DFT results

| Crystal | Symmetry | Theory | Main component Vzz of the EFG tensor at Y [×10²¹ V/m²] | Electric field gradient asymmetry η at the yttrium nucleus | Main component Vzz of the EFG tensor at As [×10²¹ V/m²] | Electric field gradient asymmetry η at the arsenic nucleus | abs(CQ) for As [MHz] | Highest zero-field quadrupole resonance frequency of the As nuclei [MHz] |
|---|---|---|---|---|---|---|---|---|
| tetragonal YPtAsO | P4/nmm, no. 129 | r²SCAN | 9.22 | 0.00 | -1.38 | 0.00 | 10.4 | 5.18 |